Crystal; System; Method; Remark; Result
a free-standing (-111) film of 6 cation layers cut from monoclinic (P21/c) ZrO2; with 2 H2O taken up on each face, doped with 2 Y for Zr and 1 O vacancy per 44 Å² cell, dopants in the middle layers; r2SCAN+rVV10; not checked against measurements; "layer-resolved mean bond-vector change on doping, cation layer 1 from either surface, face-averaged 0.07 Å; layer-resolved mean bond-vector change on doping, cation layer 2 from either surface, face-averaged 0.12 Å; layer-resolved mean bond-vector change on doping, cation layer 3 from either surface, face-averaged 0.27 Å"
substrate-free film of 6 cation layers cut parallel to (10-10) from a wurtzite-type GaN crystal (P63mc); 2×1 cell, bare, doped with 1 Y for Ga per 33 Å² cell, dopants in the second cation layer; r2SCAN+rVV10; not checked against measurements; "mean change on doping in the bond vectors of cation layer 1, counted from the face near the dopants 0.21 Å; mean change on doping in the bond vectors of cation layer 2, counted from the face near the dopants 0.18 Å; mean change on doping in the bond vectors of cation layer 3, counted from the face near the dopants 0.03 Å; mean change on doping in the bond vectors of cation layer 4, counted from the face near the dopants 0.01 Å; mean change on doping in the bond vectors of cation layer 5, counted from the face near the dopants 0.01 Å; mean change on doping in the bond vectors of cation layer 6, counted from the face near the dopants 0.00 Å"
substrate-free ZrO2 film with a thickness of 6 cation layers, cut parallel to the (111) plane of the polar Pca21 crystal; polar axis c, 1×2 cell, with 2 × (OH⁻ added on the positive face and H⁺ added on the negative face), doped with 1 Si for Zr per 92 Å² cell, dopants in the middle layers; r2SCAN+rVV10; not checked against measurements; "mean doping-induced bond-vector change in cation layer 1 from the positive polar face 0.15 Å; mean doping-induced bond-vector change in cation layer 2 from the positive polar face 0.12 Å; mean doping-induced bond-vector change in cation layer 3 from the positive polar face 0.17 Å; mean doping-induced bond-vector change in cation layer 4 from the positive polar face 0.06 Å; mean doping-induced bond-vector change in cation layer 5 from the positive polar face 0.02 Å; mean doping-induced bond-vector change in cation layer 6 from the positive polar face 0.01 Å"
a free-standing (101) film of 6 cation layers cut from tetragonal (P42/nmc) ZrO2; indexed on a 3.6 × 3.6 × 5.2 Å cell, bare, doped with 1 Hf for Zr per 45 Å² cell, dopants in the second cation layer; r2SCAN+rVV10; not checked against measurements; "mean change on doping in the bond vectors of cation layer 1, counted from the face near the dopants 0.05 Å; mean change on doping in the bond vectors of cation layer 2, counted from the face near the dopants 0.02 Å; mean change on doping in the bond vectors of cation layer 3, counted from the face near the dopants 0.01 Å; mean change on doping in the bond vectors of cation layer 4, counted from the face near the dopants 0.00 Å; mean change on doping in the bond vectors of cation layer 5, counted from the face near the dopants 0.00 Å; mean change on doping in the bond vectors of cation layer 6, counted from the face near the dopants 0.01 Å"
a free-standing (100) film of 6 cation layers cut from polar orthorhombic (Pca21) Hf0.5Zr0.5O2; polar axis c, Hf and Zr in alternate planes, 1×2 cell, bare, doped with 2 Gd for Hf and 1 O vacancy per 51 Å² cell, dopants in the second cation layer at the face with the lower vacuum level before doping; r2SCAN+rVV10; "not checked against measurements; the doped film is only metastable"; "dopant-induced mean bond-vector change of cation layer 1 (layers counted from the face with the higher vacuum level prior to doping) 0.01 Å; dopant-induced mean bond-vector change of cation layer 2 (layers counted from the face with the higher vacuum level prior to doping) 0.01 Å; dopant-induced mean bond-vector change of cation layer 3 (layers counted from the face with the higher vacuum level prior to doping) 0.03 Å; dopant-induced mean bond-vector change of cation layer 4 (layers counted from the face with the higher vacuum level prior to doping) 0.13 Å; dopant-induced mean bond-vector change of cation layer 5 (layers counted from the face with the higher vacuum level prior to doping) 0.35 Å; dopant-induced mean bond-vector change of cation layer 6 (layers counted from the face with the higher vacuum level prior to doping) 0.43 Å"
a free-standing (111) film of 6 cation layers cut from polar orthorhombic (Pca21) Hf0.5Zr0.5O2; polar axis c, Hf and Zr in alternate planes, with 1 × (OH⁻ added on the positive face and H⁺ added on the negative face), doped with 1 Sr for Hf and 1 O vacancy per 45 Å² cell, dopants in the outermost cation layer at the polarization's positive face; r2SCAN+rVV10; "not checked against measurements; includes a lasting rearrangement of the host"; "mean doping-induced bond-vector change in cation layer 1 from the positive polar face 0.52 Å; mean doping-induced bond-vector change in cation layer 2 from the positive polar face 0.11 Å; mean doping-induced bond-vector change in cation layer 3 from the positive polar face 0.03 Å; mean doping-induced bond-vector change in cation layer 4 from the positive polar face 0.01 Å; mean doping-induced bond-vector change in cation layer 5 from the positive polar face 0.00 Å; mean doping-induced bond-vector change in cation layer 6 from the positive polar face 0.00 Å"
t-ZrO2 (101) slab in vacuum (P42/nmc, 6 cation layers); indexed on a 3.6 × 3.6 × 5.2 Å cell, with 2 H2O taken up on each face, doped with 2 La for Zr and 1 O vacancy per 45 Å² cell, dopants in the outermost cation layer; r2SCAN+rVV10; "not checked against measurements; includes a lasting rearrangement of the host"; "mean change on doping in the bond vectors of cation layer 1, counted from the face near the dopants 0.84 Å; mean change on doping in the bond vectors of cation layer 2, counted from the face near the dopants 0.49 Å; mean change on doping in the bond vectors of cation layer 3, counted from the face near the dopants 0.14 Å; mean change on doping in the bond vectors of cation layer 4, counted from the face near the dopants 0.05 Å; mean change on doping in the bond vectors of cation layer 5, counted from the face near the dopants 0.02 Å; mean change on doping in the bond vectors of cation layer 6, counted from the face near the dopants 0.02 Å"
substrate-free HfO2 film with a thickness of 6 cation layers, cut parallel to the (001) plane of the polar Pca21 crystal; polar axis c, 1×2 cell, with 2 × (OH⁻ added on the positive face and H⁺ added on the negative face), doped with 1 La for Hf and 1 interstitial H per 52 Å² cell, dopants in the outermost cation layer at the polarization's positive face; r2SCAN+rVV10; "not checked against measurements; includes a lasting rearrangement of the host"; "mean doping-induced bond-vector change in cation layer 1 from the positive polar face 0.32 Å; mean doping-induced bond-vector change in cation layer 2 from the positive polar face 0.16 Å; mean doping-induced bond-vector change in cation layer 3 from the positive polar face 0.05 Å; mean doping-induced bond-vector change in cation layer 4 from the positive polar face 0.02 Å; mean doping-induced bond-vector change in cation layer 5 from the positive polar face 0.01 Å; mean doping-induced bond-vector change in cation layer 6 from the positive polar face 0.00 Å"
free-standing TiO2(110) thin film (rutile, P42/mnm, 6 cation layers); 2×1 cell, bare, doped with 1 Ba for Ti and 1 O vacancy per 38 Å² cell, dopants in the middle layers; r2SCAN+rVV10; not checked against measurements; "layer-resolved mean bond-vector change on doping, cation layer 1 from either surface, face-averaged 0.04 Å; layer-resolved mean bond-vector change on doping, cation layer 2 from either surface, face-averaged 0.12 Å; layer-resolved mean bond-vector change on doping, cation layer 3 from either surface, face-averaged 0.56 Å"
M-phase (P21/c) Hf0.5Zr0.5O2 (-111) film with 6 layers of metal ions and vacuum on both sides; Hf and Zr in alternate planes, bare, doped with 1 Ba for Hf and 1 O vacancy per 44 Å² cell, dopants in the middle layers; r2SCAN+rVV10; not checked against measurements; "layer-resolved mean bond-vector change on doping, cation layer 1 from either surface, face-averaged 0.03 Å; layer-resolved mean bond-vector change on doping, cation layer 2 from either surface, face-averaged 0.06 Å; layer-resolved mean bond-vector change on doping, cation layer 3 from either surface, face-averaged 0.36 Å"
substrate-free HfO2 film with a thickness of 6 cation layers, cut parallel to the (111) plane of the polar Pca21 crystal; polar axis c, with 1 × (OH⁻ added on the positive face and H⁺ added on the negative face), doped with 1 Al for Hf and 1 interstitial H per 45 Å² cell, dopants in the outermost cation layer at the polarization's negative face; r2SCAN+rVV10; "not checked against measurements; includes a lasting rearrangement of the host"; "mean doping-induced bond-vector change in cation layer 1 from the positive polar face 0.00 Å; mean doping-induced bond-vector change in cation layer 2 from the positive polar face 0.00 Å; mean doping-induced bond-vector change in cation layer 3 from the positive polar face 0.00 Å; mean doping-induced bond-vector change in cation layer 4 from the positive polar face 0.02 Å; mean doping-induced bond-vector change in cation layer 5 from the positive polar face 0.13 Å; mean doping-induced bond-vector change in cation layer 6 from the positive polar face 0.76 Å"
a free-standing (101) film of 6 cation layers cut from tetragonal (P42/nmc) Hf0.5Zr0.5O2; indexed on a 3.6 × 3.6 × 5.2 Å cell, Hf and Zr in alternate planes, with 2 H2O taken up on each face, doped with 1 Si for Hf per 45 Å² cell, dopants in the outermost cation layer at the face with the higher vacuum level before doping; r2SCAN+rVV10; "not checked against measurements; sensitive to the arrangement of H"; "dopant-induced mean bond-vector change of cation layer 1 (layers counted from the face with the higher vacuum level prior to doping) 0.31 Å; dopant-induced mean bond-vector change of cation layer 2 (layers counted from the face with the higher vacuum level prior to doping) 0.16 Å; dopant-induced mean bond-vector change of cation layer 3 (layers counted from the face with the higher vacuum level prior to doping) 0.05 Å; dopant-induced mean bond-vector change of cation layer 4 (layers counted from the face with the higher vacuum level prior to doping) 0.02 Å; dopant-induced mean bond-vector change of cation layer 5 (layers counted from the face with the higher vacuum level prior to doping) 0.01 Å; dopant-induced mean bond-vector change of cation layer 6 (layers counted from the face with the higher vacuum level prior to doping) 0.02 Å"